Simulation summary

Sr4Bi2O (I4mm, No. 107); strained cells' levels (r²SCAN, without spin-orbit coupling); hole deformation potential: 2.7 eV
chalcopyrite BeSiAs2 (I-42d); hybrid DFT (HSE06); ΔHf: -0.29 eV/atom
HgIn2O4 (Fd-3m), wavelength: 355, thickness: 2000, diameter: 50, bias: 3, gap: HSE06, bands: semilocal, hole mobility: 20; a device simulation on DFT inputs (remark: with an input set by hand); μp in the photodiode: 20.0 cm2/V·s
BeTe (F-43m); a symmetry test for polarity (on r²SCAN+rVV10's structure); intrinsic coercive field: 0 MV/cm
Fe11Ti5O24 (P1, No. 1); r²SCAN+U; ΔHf: -2.24 eV/atom
Cu6TaNbSe8 (P-4m2, No. 115), temperature: 300; DFT (r2SCAN); lattice contribution to the c-axis thermal conductivity at 300 K from Boltzmann transport theory at the r2SCAN level: 4.99 W/mK
Pd4AuBi (C2/m, No. 12); DFT (r2SCAN); mass density: 13.61 g/cm³; cohesive energy of the solid: 3.86 eV/atom; electronic DOS g(EF): 0.44 per eV per atom
iron(II) sulfate (Pnma, No. 62); r²SCAN+U (remark: without scattering by spins); κL along a at 300 K (BTE, r2SCAN+U): 2.89 W/mK; κ_lat,b (300 K, BTE, r²SCAN+U): 2.32 W/mK; κL along c at 300 K (r2SCAN+U, phonon BTE): 2.32 W/mK; lattice thermal conductivity along the most conductive direction at 300 K (BTE, r2SCAN+U): 2.89 W/mK; directionally averaged isotopically pure lattice thermal conductivity κ_lat at 300 K from the Boltzmann transport equation with r²SCAN+U: 2.53 W/mK
Ga8O5(BO4)(BO3)3 (Cm, No. 8); DFT (r2SCAN); mass density: 4.35 g/cm³; decomposition energy ΔEd (compound minus competing phases): 31 meV atom⁻¹; cohesive energy of the solid: 5.51 eV/atom
In2TeSe (P-6m2, No. 187); r²SCAN+rVV10; largest eigenvalue of κ_lat (r2SCAN, phonon BTE, T = 300 K): 7.70 W/mK
layered lithium chromium oxide; Boltzmann equation in r²SCAN+U (remark: without scattering by spins); κ_lat anisotropy ratio (max/min) at 300 K from BTE calculations using r2SCAN with a Hubbard U correction: 3.83; minimum over directions of the lattice thermal conductivity κl at 300 K from Boltzmann transport using r2SCAN with a Hubbard U correction: 5.29 W/mK; average κ_lat (r2SCAN+U, 300 K): 15.27 W/mK
LuZnGaO4 (P2/m, No. 10); r²SCANh, of the electrons alone, at long wavelengths; birefringence: 0.021; optical index n: 1.928
Na2HgI4 (I-42m); r²SCAN+rVV10 (remark: without LO-TO splitting); highest-frequency Γ mode without LO–TO splitting: 166 1/cm
Mg2Ag6In (P4_2/mnm, No. 136), gap: HSE06; Meep, on r²SCAN; best focus (BF) difference between two pitches on the photomask: 15.8 nm; dense-line contrast of the mask: 95.4 %
Sc5O6 (C2/m, No. 12); isotropic Eliashberg theory in r²SCAN; r2SCAN superconducting transition temperature from isotropic Eliashberg theory: 5.9 K
AgZn2GaSe4 (I-42m, No. 121); G0W0 with spin-orbit coupling; calculated E_gap: 1.91 eV
SrRh2Sn2 (P4/nmm); r²SCAN+rVV10; mass density: 8.06 g/cm³; decomposition energy ΔEd (compound minus competing phases): -29 meV atom⁻¹; cohesive energy of the solid: 4.79 eV/atom; electronic DOS g(EF): 0.48 per eV per atom
CaLaCrTiO6 (11-3) (Pc, No. 7); r²SCAN+U; surface formation energy: 1.42 J m⁻²
ScCoGe (Pnma, No. 62); DFT (r2SCAN); C*ab: 2; lightness L*: 74; a* (CIE 1976 L*a*b*): 1; b* component in CIE L*a*b* color space: 2; lowest principal plasma energy: 1.14 eV; ωp,mid/ωp,max (principal values): 0.87
PbSb2Te4 (R-3m, No. 166); r²SCAN+rVV10; atomic volume: 33.4 Å3/atom
ZnGa2GeN4 (Pmn2_1, No. 31), temperature: 300; DFT (r2SCAN); r2SCAN phonon thermal conductivity κph in the direction of best heat conduction at 300 K: 98.01 W/mK; Tr(κL)/3 of the isotopically pure material at 300 K (BTE, r2SCAN functional): 100.92 W/mK; τ_4ph⁻¹/τ_tot⁻¹ for heat-carrying modes (r2SCAN-BTE, T = 300 K): 3.7 %; cutoff MFP giving half of the total lattice thermal conductivity at 300 K by the BTE with the r2SCAN meta-GGA: 584.4 nm; κL along a at 300 K (BTE, r2SCAN): 89.18 W/mK; lattice thermal conductivity along the b axis at 300 K (BTE, r2SCAN): 90.49 W/mK
BaBi2O4 (C2/m); DFT (r2SCAN); calculated smallest direct gap: 3.23 eV
Ir2Si (Pnma, No. 62); DFT-PBEsol; ΔHf: -0.51 eV/atom
LiTi3O6 (Cm, No. 8), double counting: fixed, bands: r2scan, kelvin: 600; r²SCAN+DMFT at 600 K with a fixed double counting, paramagnetic, with an assumed rate for phonons (remark: with mostly assumed scattering); ρ (paramagnetic, DMFT, T = 600 K): 404 micro-ohm cm; DMFT thermopower in the paramagnetic state at 600 K: -42.5 uV/K
In3Te2 (R-3m, No. 166); DFT (r2SCAN); ΔHf: -0.35 eV/atom
rocksalt zirconium carbide (Fm-3m, No. 225); DFT (r2SCAN); mass density: 6.56 g/cm³; decomposition energy ΔEd (compound minus competing phases): -20 meV atom⁻¹; cohesive energy of the solid: 7.65 eV/atom; electronic DOS g(EF): 0.13 per eV per atom; vs experiment: density 6.63 g/cm³ (298 K), cohesive energy 7.875 eV per atom (NaCl type)
HgBe2Se3 (Cc); AMSET without the carriers' screening of phonons (r²SCAN's bands fitted to HSE06's, with spin-orbit coupling); Fröhlich scattering fraction for holes in the impurity-free crystal at 900 K: 97 %; AMSET p-type PF_best/PF_worst at 900 K and the optimal doping for the best axis: 2.1; doping-optimised p-type AMSET power factor along the most favourable axis at 900 K: 10.7 μW/(cm K²); AMSET-predicted p-type electrical conductivity at a carrier density of 10¹⁹ cm⁻³ and T = 900 K: 8 S/cm; μp from AMSET at 900 K and 10¹⁹ holes/cm³: 5 cm2/V·s
Hf3SnO8 (P2, No. 3); an optimally tuned hybrid (PBE-based); tuned fraction of short-range exact exchange: 26.2 %; ⟨r²⟩ − ⟨r⟩² of the Wannier function used for tuning: 1.01 Å²
Cs2GeI2Cl4 (I4/mmm, No. 139); hybrid DFT (HSE06); calculated E_gap: 1.79 eV
AgCd2GaS4 (Pmn21), wavelength: 502, thickness: 500, diameter: 20, bias: 1.2, gap: HSE06, bands: semilocal; HSE06, with r²SCAN's spin-orbit correction; calculated photodiode band gap: 2.21 eV
Zr5N2 (C2/c), (331) surface; DFT (r2SCAN); WF: 3.10 eV
Cu2B2Se3S (C2, No. 5); r²SCAN+rVV10; ΔHf: -0.26 eV/atom